Task: estimate the DFT (PBEsol) result for Sn at the Al position (site 3 of 4) in Al4In3AsSb6 (Cm, monoclinic) (1/12 substitution).
Answer: calculated E_LUMO − E_HOMO 0.000 eV